First-principles data

crystal	symmetry	case	method	remark	isotropic ²⁷Al HFCC [MHz]	axial part b of the aluminum-27 hyperfine interaction (A∥ = A<sub>iso</sub> + 2b) [MHz]
wurtzite AlN	-	point defect Mn<sub>Al</sub>, charge +1, spin 3/2, about Cs symmetry, nucleus: Al with 4 N at 1.87 to 1.94 Å, 3.11 Å from the atom with the most spin, mean of 2 alike	r2SCAN on HSE06 geometries	the isotropic part lacks core polarization	6.88	0.94
alpha-Al2O3	R-3c	interstitial Ru, charge 0, spin 1, about S6 symmetry, nucleus: Al with 6 O at 1.84 to 1.98 Å, 3.69 Å from the atom with the most spin, mean of 6 alike	DD-PBE0 on HSE06 geometries	the ground state is unsure; the isotropic part lacks core polarization	2.88	0.48